{"compound": "BaPdCuGa", "space_group": "R3m", "system": "-1.5% biaxial strain in the (0001) plane", "method": "PBEsol", "density of states within about 0.2 eV of the Fermi energy [states/eV per atom]": 0.629, "average Fermi velocity [10⁵ m/s]": 5.102, "average in-plane normal stress (+ tensile, − compressive) [GPa]": -2.385}
{"compound": "rhombohedral ordered Mg₀.₆Zn₀.₄S₀.₆Se₀.₄", "space_group": "R3m", "method": "r²SCAN", "remark": "without LO-TO splitting", "highest phonon wavenumber at q = 0 (without LO–TO splitting) [cm^-1]": 390}